Simulation summary

Calculations on a neutral Ba vacancy (10-fold site) in Ba2As (Pnma) (24-atom cell, As-rich) with PET-OMat-S (machine-learned potential) yield a defect formation energy of -1.37 eV. With PET-MAD-S 1.6 (machine-learned potential), we obtain for PdTl2Br2Cl4 (I4/mmm, No. 139) a heat of formation of -0.89 eV atom⁻¹. Calculations on TaNbAs2Se2 (C2/c, No. 15) with r2SCAN yield a D_calc of 8.485 g/cm3, an average nearest-neighbour interatomic distance of 2.638 angstrom, a lattice constant a of 6.278 angstrom, a b of 12.27 angstrom, a c of 6.276 angstrom and a conventional unit cell angle β of 109.6 °. With PBE0, we obtain for neutral interstitial fluorine in Bi2InSb3Te9 (P3m1, No. 156) (45-atom cell) (remark: doubtful: the k-mesh, or the interpolation on it, may be too coarse) a calculated width of the largest electronic gap close to EF of 0.351 eV and a calculated occupied-unoccupied gap of 0.351 eV. Calculations on W6Mo (I4/mmm, No. 139) with SevenNet-l3i5 (machine-learned potential) (remark: without LO-TO splitting) yield an ω_max(Γ) of 187 cm-1. With MACE-MPA-0+D3(BJ) (machine-learned potential), we obtain for YSc3Rh4Te4 (P-43m, No. 215) an atomic volume of 20.7 Å^3/atom. Calculations on a (10-11) slab of Pd3S2 (R32, No. 155) (4.4 Å film) with r²SCAN+SOC yield a work function of 4.89 eV. Calculations on Bi4STeSe4 (Cm) with HSE06+D3 yield a calculated electronic band gap of 0.85 eV. Calculations on Zr2NiIr3 (R-3m) with HSE06 (remark: doubtful: it includes the strain energy of another functional's geometry) yield a heat of formation of -0.75 eV atom⁻¹. With PBEsol, we obtain for TiTaNbRh (F-43m, No. 216) a density of states within about 0.4 eV of the Fermi energy of 0.848 states/eV per atom. Calculations on a (100) slab of LaNiCuSi2 (P4/nmm, No. 129) (4.1 Å film) with r²SCAN+rVV10 yield a density of states within about 0.2 eV of the Fermi energy of 0.390 states/eV per atom. Calculations on MgZn5S4Se2 (P3m1, No. 156) with r2SCAN yield a lattice constant a of 3.895 angstrom and a c of 19.24 angstrom. With r²SCAN+D3(BJ), we obtain for a 2D sheet of Mo2SeTe3 (Pm, No. 6) (2 layers) a calculated electronic band gap of 0.00 eV. Calculations on a (001) slab of MoNi2 (Cmcm, No. 63) (6.2 Å film) with PBEsol yield an E_surf of 2.55 J/m2. Calculations on Na3Bi3ZrS8 (R-3m, No. 166) with PBEsol yield a calculated electronic band gap of 1.82 eV. With SevenNet-l3i5 (machine-learned potential), we obtain for MnCr2WO8 (Cmmm, No. 65) an atomic volume of 10.7 Å^3/atom. With LDA, we obtain for the (100) surface of CaTiIr2Ge (I-4m2) (8.1 Å film) a work function of 3.98 eV. With vdW-DF-cx, we obtain for Cs4RhO4 (C2/m) an atomic volume of 23.3 Å^3/atom. With PBEsol, we obtain for ZrTeSe (Cm, No. 8) a bulk modulus K of 74 GPa. Calculations on GaTaO4 (I4_1md, No. 109) with MACE-MPA-0 (machine-learned potential) yield a bulk modulus K of 193 GPa. With r2SCAN, we obtain for Y4InSnC2 (P-6m2, No. 187) a lattice constant a of 3.625 angstrom, a c of 16.01 angstrom, a D_calc of 5.588 g/cm3, an average nearest-neighbour interatomic distance of 2.710 angstrom and a minimum distance between any two atoms of 2.479 angstrom. With r²SCAN+SOC, we obtain for a neutral Al vacancy in Ca3AuAl3Ge2 (P31m) (27-atom cell, from the pure elements) (remark: doubtful: it includes the strain energy of another functional's geometry) a defect formation energy of 1.31 eV. With r²SCAN+SOC, we obtain for cadmium at the magnesium position in MgPtAgGa (F-43m, No. 216) (1 in 8) (remark: doubtful) a density of states within about 0.4 eV of the Fermi energy of 0.307 states/eV per atom. With HSE06, we obtain for a 2D sheet of MnGeS4 (C2/m, No. 12) (2 layers) a valence band maximum below the vacuum level of 6.62 eV.